Simulation summary

Crystal & Case & Functional & Remark & Result \\
\hline
β-Si3N4(0001) with Si-H and NH surface densities of 6.0 and 6.0 nm⁻² & reaction Si-H* + BuSH → Si-SBu* + H2 (BuSH = butanethiol), cell footprint 1.50 nm² & r2SCAN+rVV10 & this method missed its lab check on barriers & activation barrier (from the adsorbed state) 2.02 eV; transition-state energy (relative to the separated reactants) 1.46 eV \\
4H-SiC(0001) surface with each topmost Si atom capped by one OH & etch step (*C)3Si(OH) + HF(g) → (*C)2SiF(OH) + *CH (HF breaking the Si-C back bond), computational cell spanning 0.98 nm² in the surface plane & RPBE//r2SCAN+rVV10 & r2SCAN+rVV10 missed its lab check on barriers; on the hexagonally stacked one of this polytype's two terraces & activation barrier (from the adsorbed state) 3.93 eV; transition-state energy (relative to the separated reactants) 3.75 eV; reverse barrier 1.51 eV \\
bare monoclinic HfO2(-111) & reaction MoO2Cl2 → MoO2Cl* + Cl* (dissociative adsorption), 1.31 nm² cell & r2SCAN+rVV10 & this method missed its lab check on barriers; no saddle was found; the barrier from the intact adsorbed state is unknown & activation barrier (from the start of the path) 0.00 eV \\
OH-terminated amorphous Ta2O5 (4.7 OH nm⁻²) & reaction Ru(tmm)(CO)3 → Ru(tmm)(CO)2* + CO (Ru(tmm)(CO)3 = tricarbonyl(trimethylenemethane)ruthenium), cell footprint 1.27 nm² & optB88-vdW//r2SCAN+rVV10 & r2SCAN+rVV10 missed its lab check on barriers; one patch of a glass that a learned potential made; the slab has a lower form & activation barrier (from the adsorbed state) 1.61 eV; transition-state energy (relative to the separated reactants) 0.54 eV \\
amorphous Si2N2O surface terminated with 1.7 NH2, 3.4 OH and 3.4 NH groups per nm² & reaction N-H* + PH2(tBu) → N-PH(tBu)* + H2 (PH2(tBu) = (tert-butyl)phosphine), cell footprint 1.18 nm² & optB88-vdW//r2SCAN+rVV10 & r2SCAN+rVV10 missed its lab check on barriers; its edge-sharing tetrahedra may be unusually reactive; one patch of a glass that a learned potential made; the slab has a lower form & activation barrier (from the adsorbed state) 2.30 eV; transition-state energy (relative to the separated reactants) 1.65 eV \\
a-SiO2 with 4.1 F atoms/nm² & etch step (*O)2SiF2 + CF4(g) → (*O)SiF3 + *OCF3 (CF4 breaking the Si-O back bond), at the silicon atom that originally has 1.56 and 1.58 Å Si-F bonds and 1.60 and 1.61 Å Si-O bonds, losing the 1.61 Å bond, 1.45 nm² per cell & HSE06-D3(BJ)//r2SCAN+rVV10 with a CCSD(T) cluster correction & r2SCAN+rVV10 missed its lab check on barriers; one patch of a glass that a learned potential made; one site of one small amorphous model; the surface is metastable, as it has a lower form & activation barrier (from the adsorbed state) 3.56 eV; transition-state energy (relative to the separated reactants) 3.34 eV; reverse barrier 3.21 eV; overall barrier (largest rise from any state to a later one) 3.56 eV \\
bare TiN(100) & reaction C2H5O* + H2O → EtOH + OH* at a full inhibitor layer of ethanol (bound by EtOH → C2H5O* + ½ H2; 6.7 per nm²), 1.78 nm² cell & RPBE//r2SCAN+rVV10 & r2SCAN+rVV10 missed its lab check on layers' densities and losses; the reference surface relaxed to a lower form & activation barrier (from the adsorbed state) 0.19 eV; transition-state energy (relative to the separated reactants) 0.06 eV; reaction energy (from the separated reactants to the adsorbed products) 0.04 eV; reaction energy (from the separated reactants to the separated products) -0.32 eV; desorption energy of the gaseous product -0.37 eV \\
clean Si(001)-(2×1) surface & reaction H2O(g) → OH* + H* (dissociative adsorption; OH goes to the Si atom and H to the Ge atom) at the two atoms of one dimer (bare Si and bare Ge), cell cross-section 2.36 nm² parallel to the surface & HSE06-D3(BJ)//r2SCAN+rVV10 & r2SCAN+rVV10 missed its lab check on barriers & activation barrier (from the adsorbed state) 0.67 eV; transition-state energy (relative to the separated reactants) -0.22 eV; reverse barrier 1.90 eV \\
Hf2Si2O5N2 with an amorphous structure & reaction Hf-O + H2O → Hf-OH + H-O of one molecule with one Hf-O bond, attack on Hf (linked to 4 O, 2 N) with O leaving (linked to 1 Si, 2 Hf, at 97° and 100° to the breaking bond), for one representative linkage of 2.11 Å & rev-vdW-DF2 on r2SCAN+rVV10 geometries & barely checked against measurements; a learned potential made the glass; other bonds change too; probably about 0.2 eV too low, to judge by coupled cluster on molecules; the search is unsure in glasses with a metal; includes the molecule's move from another atom, where it may react more easily; the attacked bond doesn't fully break; a higher saddle may lie on the way & activation barrier (from the molecule's lowest state beside the bond) 1.63 eV \\
otherwise H-terminated Si(110) & reaction SiH3Cl(g) → SiH2Cl* + H* (dissociative adsorption) at two top atoms that surface each other across a trough (bare Si and bare Si), cell cross-section 1.25 nm² parallel to the surface & r2SCAN+rVV10 & this method missed its lab check on barriers & activation barrier (from the adsorbed state) 0.16 eV; transition-state energy (relative to the separated reactants) -0.08 eV; reverse barrier 2.34 eV; overall barrier (largest rise from any state to a later one) 0.16 eV \\
Co(0001) with its terrace covered by 1.2 Br per nm² & etch step *Co + *Br → CoBr(g) (the Co is an adatom, and takes Br from the terrace), simulation cell with a 0.84 nm² cross-section parallel to the surface & RPBE//r2SCAN+rVV10 & not checked against measurements & activation barrier 0.25 eV \\
amorphous Al2O3 with 7.2 OH per nm² & reaction O-H* + Mo(PhEt)2 → O-Mo(PhEt)(PhEt·H)* (Mo(PhEt)2 = bis(ethylbenzene)molybdenum) at a full inhibitor layer of butylphosphonic acid (bound by BuPO3H2 + OH* → PC4H10O3* + H2O; 5.4 per nm²), less one molecule per cell,, 1.11 nm² cell & optB88-vdW//r2SCAN+rVV10 & not checked against measurements; crowded by its periodic images; from a constrained structure, not a true saddle; one patch of a glass that a learned potential made; the reference layer relaxed to a lower form; the slab has a lower form & activation barrier (from the adsorbed state) 8.82 eV \\
pristine W(110) & reaction thiophene → C4H4S* (with its ring open), cell footprint 1.13 nm² & rev-vdW-DF2//r2SCAN+rVV10 & r2SCAN+rVV10 missed its lab check on barriers; the saddle may be that of another motion & activation barrier (from the adsorbed state) 0.08 eV; transition-state energy (relative to the separated reactants) -2.65 eV \\
bare Mo(110) & reaction OMe* + H* → MeOH (ligand's removal by adsorbed hydrogen; following MeOH → OMe* + H*), 1.12 nm² cell & r2SCAN+rVV10 & not checked against measurements & activation barrier 1.95 eV; reverse barrier (from the adsorbed products) 0.24 eV; overall barrier (largest rise from any state to a later one, desorption included) 2.67 eV \\
clean Si(001)-2×1 whose outermost atomic layer is Ge & reaction Ga (second layer) + Ge (top layer) → Ga (top layer) + Ge (second layer) (direct exchange between the top two layers; the two bonded atoms swap places directly, with no adatom or vacancy to help), cell cross-section 2.36 nm² parallel to the surface & HSE06-D3(BJ)//r2SCAN+rVV10 & not checked against measurements; its electronic state is in doubt & activation barrier (from an intermediate) 1.09 eV; reverse barrier 1.43 eV \\
bare C54-TiSi2(001) & reaction Ru(acac)2(CO)2 → Ru(acac)2(CO)* + CO* (with further changes of bonds; Ru(acac)2(CO)2 = bis(acetylacetonato)dicarbonylruthenium), 1.57 nm² cell & r2SCAN+rVV10 & this method missed its lab check on barriers; a lower path may exist; a lower, reacted state exists; includes a rearrangement of the surface; the adsorbed molecule has a nearly broken bond; the slab has a lower form & activation barrier (from the adsorbed state) 2.42 eV \\
pristine GaAs(110) surface & reaction Hf(NMe2)4 → Hf(NMe2)3* + NMe2* (dissociative adsorption), cell cross-section 1.35 nm² parallel to the surface & ωB97M-V//r2SCAN+rVV10 & r2SCAN+rVV10 missed its lab check on barriers; the saddle may be that of another motion & activation barrier (from the adsorbed state) 1.01 eV; transition-state energy (relative to the separated reactants) -1.21 eV; reverse barrier 0.10 eV; overall barrier (largest rise from any state to a later one) 1.01 eV \\
otherwise clean Si(001)-2×1 with one As atom in the nearest top site of the same kind that isn't bonded to the site & reaction H* + H* → H2(g) (recombinative desorption) at the two atoms of one dimer (Si-H and Si-H), cell cross-section 2.36 nm² parallel to the surface & r2SCAN+rVV10 & this method missed its lab check on barriers & activation barrier 2.58 eV; reverse barrier (from the adsorbed products) 0.49 eV \\
bare (10-10) face of GaN with −3.0% strain parallel to the surface & reaction NH3(g) → NH2* + H* (dissociative adsorption; NH2 goes to the Ga atom and H to the N atom) at two bonded surface atoms (bare Ga and bare N), cell cross-section 1.24 nm² parallel to the surface & RPBE//r2SCAN+rVV10 & r2SCAN+rVV10 missed its lab check on barriers & activation barrier (from the adsorbed state) 0.88 eV; transition-state energy (relative to the separated reactants) -0.23 eV; reverse barrier 1.61 eV \\
OH-terminated β-Ga2O3(010) with 5.8 terminal OH/nm² plus 5.8 bridging OH/nm² & reaction O-H* + MoO2Cl2 → O-MoO2Cl* + HCl (first ligand exchange), cell cross-section 1.37 nm² parallel to the surface & RPBE//r2SCAN+rVV10 & r2SCAN+rVV10 missed its lab check on barriers; a higher saddle may lie on the way & activation barrier (from the adsorbed state) 0.95 eV; transition-state energy (relative to the separated reactants) 0.83 eV; reverse barrier (from the adsorbed products) 0.50 eV \\
Ru(0001) with its terrace covered by 6.0 Cl per nm² & etch step *RuO2Cl + *Cl → RuO2Cl2(g) (the Ru is an adatom, and takes Cl from the terrace), simulation cell with a 1.01 nm² cross-section parallel to the surface & RPBE//r2SCAN+rVV10 & not checked against measurements; its electronic state is in doubt; the saddle may be that of another motion & activation barrier 0.04 eV; reverse barrier (from the adsorbed products) 0.10 eV; overall barrier (largest rise from any state to a later one, desorption included) 2.30 eV \\
bare (10-10) surface of wurtzite ZnO & reaction Hf(NEtMe)4 → Hf(NEtMe)3* + NEtMe* (dissociative adsorption), cell cross-section 1.34 nm² parallel to the surface & r2SCAN+rVV10 & this method missed its lab check on barriers; a higher saddle may lie on the way; a lower path may exist; crowded by its periodic images; other bonds change too; the saddle covers only a later part of the step & activation barrier (from the adsorbed state) 0.58 eV; transition-state energy (relative to the separated reactants) -3.35 eV; reverse barrier (from an intermediate) 0.49 eV \\
clean Ge(001)-2×1 & reaction BH3(g) → BH2* + H* (dissociative adsorption; BH2 goes to the Ge atom and H to the Sn atom) at neighbouring atoms of two dimers in one row (bare Ge and bare Sn), 2.56 nm² cell & r2SCAN+rVV10 & this method missed its lab check on barriers; a higher saddle may lie on the way & activation barrier (from the adsorbed state) 1.07 eV; transition-state energy (relative to the separated reactants) -0.41 eV; reverse barrier 0.37 eV \\
bare anatase TiO2(101) & etch step CH3F(g) → CH3 (on 1 O) + F (on 1 Ti) (CH3F breaking its C-F bond), simulation cell with a 1.16 nm² cross-section parallel to the surface & ωB97M-V//r2SCAN+rVV10 & not checked against measurements & activation barrier (from the adsorbed state) 1.74 eV; transition-state energy (relative to the separated reactants) 1.08 eV; reverse barrier 2.35 eV \\